First-principles data

Ir₃YB₂ (space group P6/mmm, no. 191); BEEF-vdW; density of electronic states g(E) within roughly 0.4 eV on either side of the Fermi level: 0.367 states/eV per atom; GH: 130.0 GPa; Young's modulus (Voigt–Reuss–Hill average): 330.6 GPa; second-order elastic constant C11: 445.6 GPa; second-order elastic constant C12: 127.0 GPa; second-order elastic constant C13: 170.4 GPa
Ge₄Si₃ (space group I4̄m2, no. 119), point defect Ge_{Si}⁰ (site 2 of 3), supercell of 70 atoms, under silicon-rich conditions; LDA (remark: doubtful: it includes the strain energy of another functional's geometry); defect formation enthalpy ΔHf: -0.07 eV
Hf4ZrCN4 (space group I4mm), S substituting for N (site 1 of 4), 1 in 20; SevenNet-0 (machine-learned potential); substitutional energy: 2.14 eV
AuAlS2 (space group C2/m); MACE-MPA-0 (machine-learned potential); GH: 30.99 GPa; Young's modulus (Voigt–Reuss–Hill average): 82.56 GPa; second-order elastic constant C11: 105.7 GPa; second-order elastic constant C12: 44.28 GPa; second-order elastic constant C13: 54.18 GPa; second-order elastic constant C33: 295.7 GPa
AlTi₃ (space group P6₃/mmc, no. 194), point defect Fe_{Ti}, 1-in-18 replacement; r²SCAN+rVV10 (remark: doubtful: the moment doesn't fit the electron count, so bands are partly filled on this k-mesh); net μ_spin per cell: 3.503 μ_B; largest local spin magnetic moment μ_spin: 2.843 μ_B
BaRhZn2 (space group R3m); PBEsol (remark: without LO-TO splitting); highest Γ-point phonon frequency: 224 1/cm
MgAl2O4 (space group I41/amd), Cr substituting for Mg, 1 in 4; PBEsol; net μ_spin per cell: 4 μ_B; largest local spin magnetic moment μ_spin: 3.501 μ_B
CaRbCO₃F (space group P6̄m2, no. 187), (112̄0)-oriented surface, 12.8 Å thick; PBEsol; surface energy per unit area: 0.42 J m-2
FeTiBa₂O₆ (space group Fm3̄m, no. 225); r²SCAN; a: 7.943 angstrom
ordered GeS₀.₅Se₀.₅ (space group P3m1, no. 156), point defect Sb_{S} (site 1 of 3), 1-in-12 replacement; LDA (remark: doubtful: it includes the strain energy of another functional's geometry); substitutional energy: 1.37 eV
As3Se2 (space group C2/m); LDA; density of electronic states g(E) within roughly 0.4 eV on either side of the Fermi level: 0.411 states/eV per atom
CuAgIr₃Ru₅ (space group P3m1, no. 156), point defect Pd_{Ir} (site 1 of 3), dopant: Pd, 16.7%; r²SCAN; density of electronic states g(E) within roughly 0.4 eV on either side of the Fermi level: 0.955 states/eV per atom; spin polarization ratio near the Fermi energy: -0.94 %; net μ_spin per cell: 2.049 μ_B; largest local spin magnetic moment μ_spin: 1.106 μ_B
Pb₂BaC₂O₆F₂ (space group R3̄m, no. 166), two-dimensional structure, number of layers: 2; r²SCAN+rVV10; cleavage energy: 0.50 J m-2
Zr₂Be₁₇ (space group R3̄m, no. 166), point defect V_{Be}⁰ (10-fold site), supercell of 38 atoms, under beryllium-rich conditions; HSE06 (remark: doubtful: it includes the strain energy of another functional's geometry); defect formation enthalpy ΔHf: 2.11 eV
Rh₄Sc₄Y₅ (space group I4/m, no. 87); HISS; density of electronic states g(E) within roughly 0.4 eV on either side of the Fermi level: 0.667 states/eV per atom
CdSn5Te6 (space group C2/m), neutral Cd interstitial, 36-atom cell, from the pure elements; PBEsol (remark: doubtful); defect formation enthalpy ΔHf: 1.44 eV
RuFeP₂ (space group C2, no. 5); r²SCAN; average volume per atom: 12.6 A^3/atom
Ga₃Y₁₀As₃ (space group P6̄2m, no. 189), point defect V_{Y}⁰ (3-fold site), supercell size: 32 atoms; PBEsol; density of electronic states g(E) within roughly 0.4 eV on either side of the Fermi level: 0.809 states/eV per atom
Al₃AgY₃Ge₂ (space group P6̄2m, no. 189), (101̄0)-oriented surface, 12.1 Å thick; PBEsol (remark: doubtful); density of electronic states g(E) within roughly 0.2 eV on either side of the Fermi level: 0.494 states/eV per atom
InHgTlBr₅Cl (space group P1, no. 1); r²SCAN; Debye temperature ΘD from the average sound velocity: 91.10 K
Mo₂W₃Nb (space group P4/mmm, no. 123), (110)-oriented surface, 8.9 Å thick; r²SCAN+SOC; work function φ: 4.69 eV
Ti₅Ca₃SbO₁₂ (space group P1, no. 1), dopants far apart; r²SCAN+D3(BJ)-ATM; density of electronic states g(E) within roughly 0.4 eV on either side of the Fermi level: 0.347 states/eV per atom
AlRhFeHf (space group F4̄3m, no. 216), (110)-oriented surface, 6.5 Å thick; HSE06 (remark: doubtful); work function φ: 4.42 eV
WTaS₂Se₂ (space group P3m1, no. 156), point defect Mo_{W}, 1-in-4 replacement; r²SCAN+D3(BJ); substitutional energy: -0.35 eV